Calculated properties

DFT-PBE run on YGaO3 (R3c) finished: volume = 11.7 Å³/atom